DFT results

formula, method, Mo–Ta nearest-neighbour distance [Å]
Mo_Ta defect 0.8 Å beneath the Si-terminated (10-12) surface of TaSi2, rev-vdW-DF2, 3.12